Simulation summary

PBEsol (partly with r²SCAN force constants) + T-matrix and Boltzmann transport gives a titanium-for-gallium substitution in GaN (defects of charge +1 at 1×10²⁰ cm⁻³, no scattering by free electrons or holes, mean over crystal directions) (remark: the same calculation in r2SCAN missed its lab check on dopants that give free carriers; the defect's scattering is probably a little low; from a small supercell, whose images affect the defect strongly) a lattice thermal conductivity reduction at 300 K of 25 % and an increase in thermal resistivity at 300 K of 1.5 m K/kW. r²SCAN + T-matrix and Boltzmann transport predicts that an aluminum-for-zinc substitution in ZnO (defects of charge +1 at 1×10²⁰ cm⁻³, no scattering by free electrons or holes, mean over crystal directions) (remark: this method missed its lab check on dopants that give free carriers; the defect's scattering is probably a little low) has a lattice thermal conductivity reduction at 300 K of 17 % and an increase in thermal resistivity at 300 K of 4.3 m K/kW. HSE06 (partly with r²SCAN force constants) + T-matrix and Boltzmann transport predicts that a nitrogen-for-germanium substitution in zinc blende GeSi (ordered model, charge state 0, 1 unpaired spin, off-center N after relaxation, defect density 1e20 cm^-3) (remark: the same calculation in r2SCAN missed its lab check; leaves out scattering by the defect's spin or reorientation; from a small supercell, whose images affect the defect strongly; the real, disordered material conducts heat much less well) has a lattice thermal conductivity reduction at 300 K of 64 % and an increase in thermal resistivity at 300 K of 13 m K/kW. HSE06 (partly with r²SCAN force constants) + T-matrix and Boltzmann transport predicts that an arsenic-for-silicon substitution in 4H-SiC (space group P6_3mc) (4H, Si(k) site, q = +1, defect concentration 1×10²⁰ cm⁻³, free-carrier scattering neglected, directionally averaged) (remark: the same calculation in r2SCAN missed its lab check on dopants that give free carriers; the defect's scattering is probably a little low) has a lattice thermal conductivity reduction at 300 K of 48 % and an increase in thermal resistivity at 300 K of 2.0 m K/kW. HSE06 (partly with r²SCAN force constants) + T-matrix and Boltzmann transport predicts that a silicon-for-arsenic substitution in zinc blende BAs (N_defect = 1e20 cm^-3, charge state -1, free-carrier scattering omitted) (remark: the same calculation in r2SCAN missed its lab check on dopants that give free carriers) has a lattice thermal conductivity reduction at 300 K of 83 % and an increase in thermal resistivity at 300 K of 3.0 m K/kW. PBEsol (partly with r²SCAN force constants) + T-matrix and Boltzmann transport gives a lanthanum-for-gallium substitution in GaP (neutral defects at 1e20 cm⁻³) (remark: the same calculation in r2SCAN missed its lab check; from a small supercell, whose images affect the defect strongly; rough, as an atom is too loosely held to be harmonic) a lattice thermal conductivity reduction at 300 K of 74 % and an increase in thermal resistivity at 300 K of 29 m K/kW. r²SCAN + T-matrix and Boltzmann transport predicts that a hydrogen-for-phosphorus substitution in zinc blende AlP (space group F-43m) (neutral, off-site H, vacancy–interstitial-like, defect concentration 1×10²⁰ cm⁻³) (remark: this method missed its lab check) has a lattice thermal conductivity reduction at 300 K of 64 % and an increase in thermal resistivity at 300 K of 17 m K/kW. HSE06 (partly with r²SCAN force constants) + T-matrix and Boltzmann transport predicts that a calcium-for-magnesium substitution in MgO (neutral defects at 1e20 cm⁻³) (remark: the same calculation in r2SCAN missed its lab check) has a lattice thermal conductivity reduction at 300 K of 11 % and an increase in thermal resistivity at 300 K of 2.4 m K/kW. r²SCAN + T-matrix and Boltzmann transport predicts that iron at an interstitial site in AlN (defects of charge +2 at 1×10²⁰ cm⁻³, no scattering by free electrons or holes, mean over crystal directions) (remark: this method missed its lab check on dopants that give free carriers; the defect's scattering is probably a little low) has a lattice thermal conductivity reduction at 300 K of 50 % and an increase in thermal resistivity at 300 K of 2.9 m K/kW. r²SCAN + T-matrix and Boltzmann transport predicts that a phosphorus-for-nitrogen substitution in BN (space group F-43m) (neutral defects at 1e20 cm⁻³) (remark: this method missed its lab check) has a lattice thermal conductivity reduction at 300 K of 37 % and an increase in thermal resistivity at 300 K of 0.72 m K/kW. PBEsol (partly with r²SCAN force constants) + T-matrix and Boltzmann transport predicts that a substitutional zinc dopant in Si (N_defect = 1e20 cm^-3, charge state -2, free-carrier scattering omitted) (remark: the same calculation in r2SCAN missed its lab check on dopants that give free carriers) has a lattice thermal conductivity reduction at 300 K of 43 % and an increase in thermal resistivity at 300 K of 5.7 m K/kW. HSE06 (partly with r²SCAN force constants) + T-matrix and Boltzmann transport gives a fluorine-for-antimony substitution in GaSb (neutral, off-site F, vacancy–interstitial-like, defect concentration 1×10²⁰ cm⁻³) (remark: the same calculation in r2SCAN missed its lab check; from a small supercell, whose images affect the defect strongly) a lattice thermal conductivity reduction at 300 K of 67 % and an increase in thermal resistivity at 300 K of 49 m K/kW. HSE06 (partly with r²SCAN force constants) + T-matrix and Boltzmann transport gives a titanium-for-boron substitution in zinc blende BP (off-centre Ti configuration, q = +1, n_def = 1 × 10^20 cm^-3, phonon–electron scattering omitted) (remark: the same calculation in r2SCAN missed its lab check on dopants that give free carriers; from a small supercell, whose images affect the defect strongly) a lattice thermal conductivity reduction at 300 K of 70 % and an increase in thermal resistivity at 300 K of 4.4 m K/kW. HSE06 (partly with r²SCAN force constants) + T-matrix and Boltzmann transport predicts that a carbon-for-gallium substitution in GaAs (neutral charge state, 1 unpaired electron, defect concentration 1 × 10²⁰ cm⁻³) (remark: the same calculation in r2SCAN missed its lab check; leaves out scattering by the defect's spin or reorientation; the change in the bonds probably reaches beyond the atoms calculated; from a small supercell, whose images affect the defect strongly) has a lattice thermal conductivity reduction at 300 K of 38 % and an increase in thermal resistivity at 300 K of 13 m K/kW. HSE06 (partly with r²SCAN force constants) + T-matrix and Boltzmann transport predicts that a vacant P lattice site in InP (N_defect = 1e20 cm^-3, charge state +3, free-carrier scattering omitted) (remark: the same calculation in r2SCAN missed its lab check on dopants that give free carriers; the defect's scattering is probably a little low; a lower structure may have been missed; this charge state may not be the stable one) has a lattice thermal conductivity reduction at 300 K of 76 % and an increase in thermal resistivity at 300 K of 44 m K/kW. HSE06 (partly with r²SCAN force constants) + T-matrix and Boltzmann transport predicts that F on C's site in C (space group Fd-3m) (charge -1, 2 unpaired electrons, no free-carrier scattering, 1e20 defects/cm³) (remark: the same calculation in r2SCAN missed its lab check on dopants that give free carriers; leaves out scattering by the defect's spin or reorientation; from a small supercell, whose images affect the defect strongly) has a lattice thermal conductivity reduction at 300 K of 74 % and an increase in thermal resistivity at 300 K of 1.1 m K/kW. HSE06 (partly with r²SCAN force constants) + T-matrix and Boltzmann transport gives Ru on Al's site in α-Al2O3 (space group R-3c) (charge -1, no free-carrier scattering, 1e20 defects/cm³, averaged over directions) (remark: the same calculation in r2SCAN missed its lab check on dopants that give free carriers; the defect's scattering is probably a little low) a lattice thermal conductivity reduction at 300 K of 23 % and an increase in thermal resistivity at 300 K of 8.2 m K/kW. HSE06 (partly with r²SCAN force constants) + T-matrix and Boltzmann transport gives a carbon-for-hafnium substitution in monoclinic HfO2 (q = -4, C relaxed into a vacancy–C_i-like complex, phonon–electron scattering omitted, n_def = 1 × 10^20 cm^-3, directional avg.) (remark: the same calculation in r2SCAN missed its lab check on dopants that give free carriers; the defect's scattering is probably a little low; the host's anharmonic force constants fit less well than usual) a lattice thermal conductivity reduction at 300 K of 35 % and an increase in thermal resistivity at 300 K of 41 m K/kW. PBEsol (partly with r²SCAN force constants) + T-matrix and Boltzmann transport predicts that a phosphorus-for-silicon substitution in β-Si3N4 (q = -1, P relaxed into a vacancy–P_i-like complex, phonon–electron scattering omitted, n_def = 1 × 10^20 cm^-3, directional avg.) (remark: the same calculation in r2SCAN missed its lab check on dopants that give free carriers; the defect's scattering is probably a little low; this method makes the pure crystal's conductivity far too high; a defect's relative effect may be much too large) has a lattice thermal conductivity reduction at 300 K of 43 %. r²SCAN + T-matrix and Boltzmann transport gives an aluminum-for-indium substitution in GaInZnO4 (space group R3m) (ordered structural model, uncharged defects at 1 × 10²⁶ m⁻³, orientation-averaged) (remark: this method missed its lab check; the real, disordered material conducts heat much less well; probably a little high, from the phonon mesh) a lattice thermal conductivity reduction at 300 K of 7.6 % and an increase in thermal resistivity at 300 K of 3.3 m K/kW. r²SCAN + T-matrix and Boltzmann transport predicts that Ga on In's site in zinc-blende InAs (space group F-43m) (neutral, 1e20 defects/cm³) (remark: this method missed its lab check; the host's gap nearly or wholly closes in this functional) has a lattice thermal conductivity reduction at 300 K of 18 % and an increase in thermal resistivity at 300 K of 8.9 m K/kW. PBEsol (partly with r²SCAN force constants) + T-matrix and Boltzmann transport gives an oxygen-for-arsenic substitution in AlAs (off-centre O configuration, q = +1, n_def = 1 × 10^20 cm^-3, phonon–electron scattering omitted) (remark: the same calculation in r2SCAN missed its lab check on dopants that give free carriers; the defect's scattering is probably a little low) a lattice thermal conductivity reduction at 300 K of 63 % and an increase in thermal resistivity at 300 K of 24 m K/kW. HSE06 (partly with r²SCAN force constants) + T-matrix and Boltzmann transport gives a lithium-for-beryllium substitution in wurtzite BeO (space group P6_3mc) (defects of charge -1 at 1×10²⁰ cm⁻³, no scattering by free electrons or holes, mean over crystal directions) (remark: the same calculation in r2SCAN missed its lab check on dopants that give free carriers; the defect's scattering is probably a little low) a lattice thermal conductivity reduction at 300 K of 35 % and an increase in thermal resistivity at 300 K of 1.4 m K/kW. HSE06 (partly with r²SCAN force constants) + T-matrix and Boltzmann transport gives Al on Ga's site in α-Ga2O3 (space group R-3c) (neutral, 1e20 defects/cm³, averaged over directions) (remark: the same calculation in r2SCAN missed its lab check) a lattice thermal conductivity reduction at 300 K of 2.5 % and an increase in thermal resistivity at 300 K of 1.8 m K/kW. HSE06 (partly with r²SCAN force constants) + T-matrix and Boltzmann transport predicts that a vacant Sn lattice site in rutile SnO2 (defects of charge -4 at 1×10²⁰ cm⁻³, no scattering by free electrons or holes, mean over crystal directions) (remark: the same calculation in r2SCAN missed its lab check on dopants that give free carriers; the defect's scattering is probably a little low; the change in the bonds probably reaches beyond the atoms calculated; a lower structure may have been missed; this charge state may not be the stable one) has a lattice thermal conductivity reduction at 300 K of 48 % and an increase in thermal resistivity at 300 K of 19 m K/kW. r²SCAN + T-matrix and Boltzmann transport gives S on O's site in bixbyite In2O3 (space group Ia-3) (neutral, 1e20 defects/cm³) (remark: this method missed its lab check) a lattice thermal conductivity reduction at 300 K of 10 % and an increase in thermal resistivity at 300 K of 8.3 m K/kW. r²SCAN + T-matrix and Boltzmann transport gives a vacancy on In's site in wurtzite InN (space group P63mc) (charge -3, no free-carrier scattering, 1e20 defects/cm³, averaged over directions) (remark: this method missed its lab check on dopants that give free carriers; the defect's scattering is probably a little low; a lower structure may have been missed; this charge state may not be the stable one) a lattice thermal conductivity reduction at 300 K of 72 % and an increase in thermal resistivity at 300 K of 22 m K/kW. r²SCAN + T-matrix and Boltzmann transport gives a hydrogen-for-oxygen substitution in monoclinic ZrO2 (O_3c site, defect charge +1, N_def = 1×10²⁰ cm⁻³, scattering by carriers omitted, directional average) (remark: this method missed its lab check on dopants that give free carriers; the defect's scattering is probably a little low; the host's anharmonic force constants fit less well than usual) a lattice thermal conductivity reduction at 300 K of 5.9 % and an increase in thermal resistivity at 300 K of 5.9 m K/kW. HSE06 (partly with r²SCAN force constants) + T-matrix and Boltzmann transport gives In on Ge's site in diamond-cubic Ge (space group Fd-3m) (charge -1, no free-carrier scattering, 1e20 defects/cm³) (remark: the same calculation in r2SCAN missed its lab check on dopants that give free carriers) a lattice thermal conductivity reduction at 300 K of 28 % and an increase in thermal resistivity at 300 K of 5.9 m K/kW.